Calculations on 193Ir Mössbauer spectroscopy of Ir₄Sc₄Y₅ (I4/m) with r²SCAN yield a Mössbauer quadrupole splitting of iridium of -3.66 mm/s, an EFG Vzz (Ir) of -21.8 ×10²¹ V/m² and an electric field gradient asymmetry η at the iridium nucleus of 0.75.

Calculations on holes in Sm3AlC (Pm-3m) with HSE06 yield a thermoelectric power at 300 K and a carrier density of 1e+18 cm⁻³ of 4 μV K⁻¹, a thermoelectric power at 300 K and a carrier density of 1e+19 cm⁻³ of 7 μV K⁻¹, a thermoelectric power at 300 K and a carrier density of 1e+20 cm⁻³ of 35 μV K⁻¹ and a thermoelectric power at 300 K and a carrier density of 1e+21 cm⁻³ of 71 μV K⁻¹.